Calculations on Au3InGaSb (P21/m) with r²SCAN yield a states at the Fermi level of 0.37 per eV per atom.
Calculations on Ca2Cu4AlGe3 (No. 115) with r²SCAN yield a states at the Fermi level of 0.36 per eV per atom.
Calculations on Ca5Pt2Ge (No. 140) with r²SCAN yield a states at the Fermi level of 0.55 per eV per atom.
With r²SCAN, we obtain for WFeCo2 (No. 123) a states at the Fermi level of 0.31 per eV per atom.
With r²SCAN, we obtain for Cu5S4 (No. 121) a states at the Fermi level of 0.65 per eV per atom.
With r²SCAN, we obtain for BaAu5In (No. 166) a states at the Fermi level of 0.28 per eV per atom.
Calculations on Y3Co2Ge4 (No. 12) with r²SCAN yield a states at the Fermi level of 0.46 per eV per atom.
With r²SCAN+rVV10, we obtain for La3ZnN (No. 221) a states at the Fermi level of 0.78 per eV per atom.